First-principles data

* SiBi4Te7 in P-3m1: DFT (LDA) hole effective mass (harmonic mean over directions) 0.128 m₀